Crystal  Symmetry  Case  Functional  Result
LiNbO3-type MgTiO3  R3c  Sn substituting for Mg, 1 in 8  r2SCAN  a-axis lattice constant 5.148 angstrom; unit-cell edge length c 13.71 angstrom; mean dopant-site bond length (CN = 6) 2.325 angstrom; lattice volume change on a per-atom basis 2.934 %
YScMn2CSi2  Cm  -  r2SCAN  a-axis lattice constant 10.41 angstrom; cell parameter along the b axis 3.738 angstrom; unit-cell edge length c 6.764 angstrom
Y2Sc2GaN5  R3m  Mn substituting for Sc (site 2 of 2), 1 in 6  r2SCAN  a-axis lattice constant 3.277 angstrom; unit-cell edge length c 39.35 angstrom; mean dopant-site bond length (CN = 6) 2.267 angstrom; lattice volume change on a per-atom basis -0.881 %
NiF4  P-1  -  r2SCAN+rVV10  a-axis lattice constant 3.048 angstrom; cell parameter along the b axis 3.050 angstrom; unit-cell edge length c 7.709 angstrom
InSrGeH  P3m1  -  r2SCAN  a-axis lattice constant 4.434 angstrom; unit-cell edge length c 5.152 angstrom
AlPt3  I4/mcm  Al-site Li, 25% Li doping  r2SCAN  a-axis lattice constant 5.495 angstrom; unit-cell edge length c 7.741 angstrom; mean dopant-site bond length (CN = 12) 2.748 angstrom; lattice volume change on a per-atom basis -0.994 %
HfCoNiSi3  R3m  Pt substituting for Ni, 1 in 4  r2SCAN  a-axis lattice constant 3.892 angstrom; unit-cell edge length c 19.89 angstrom; mean dopant-site bond length (CN = 7) 2.585 angstrom; lattice volume change on a per-atom basis 0.503 %
RuLaMg  P31m  -  r2SCAN  a-axis lattice constant 7.302 angstrom; unit-cell edge length c 4.288 angstrom